{"formula": "GeV4S8", "sg": "F-43m", "xc": "r2SCAN", "remark": "the magnetic order is undecided", "largest site-resolved magnetic moment [μ_B]": 1.38, "μ_0M_s [T]": 0.00, "measured": "ordered moment = 0.5 μB (for V, neutron diffraction)"}